Simulation summary

DFT (LDA) gives a neutral Ti vacancy (4-fold site) in a sheet of Ti2N2FBr (24-atom cell) (remark: doubtful) an electron affinity (EA) of 7.6 eV. DFT-PBE gives Bi-site Sn (Sn_Bi) (4-fold site) in Bi₁₃O₂₀ (I23) (site fraction 1/13) a lattice parameter along the a axis of 10.40 Å, a mean distance between the dopant and its 4 nearest neighbours of 1.995 Å and a per-atom volume change ΔV/V0 of -1.917 %.